Computed values

1. Y2Ni2Ga in Immm, +1.5% (001) biaxial strain: r²SCAN maximum distance from Ni to its first-shell neighbors 2.962 Å, perpendicular strain ε⊥ along the (001) normal -1.522 %
2. MoNi in Pmma: r²SCAN maximum distance from Ni to its first-shell neighbors 2.740 Å
3. Na2NiZnO4 in P2/m, [100] axis strained uniaxially by -2.4%: r²SCAN maximum distance from Ni to its first-shell neighbors 1.929 Å, average transverse strain 0.606 %
4. Nb4Ni in Fmmm, at 8 GPa: r²SCAN maximum distance from Ni to its first-shell neighbors 2.865 Å, volume change -3.986 %
5. WNi2 in Immm: r²SCAN maximum distance from Ni to its first-shell neighbors 2.632 Å
6. NbNi4Ga in C2/m, -1% (010) biaxial strain: r²SCAN maximum distance from Ni to its first-shell neighbors 2.701 Å, perpendicular strain ε⊥ along the (010) normal 1.486 %
7. Ti6Nb3NiPd2 in Cmmm: r²SCAN maximum distance from Ni to its first-shell neighbors 2.719 Å
8. TiNi2 in Cmcm, [010] axis strained uniaxially by -1%: r²SCAN maximum distance from Ni to its first-shell neighbors 2.717 Å, average transverse strain 0.361 %